r²SCAN gives an O atom (bonded to 1 Ga and 2 Zn; to 1 Ga and 3 Zn without the defect; 3.20 Å from the defect) at an O vacancy (charge +2; the missing O was bonded to 2 Ga and 1 Zn; nearest metals Ga at 2.2 Å, Zn at 2.3 Å, Ga at 2.6 Å, Zn at 3.0 Å and Ga at 3.3 Å) in a-InGaZnO4 (low density, 5.24 g/cc) (remark: such values missed their lab check; a learned potential made the glass; the structure isn't a minimum in HSE06; includes a lasting rearrangement of the glass) a ¹⁷O QCC (C_Q) of 4.21 MHz and an EFG asymmetry parameter η of 0.79.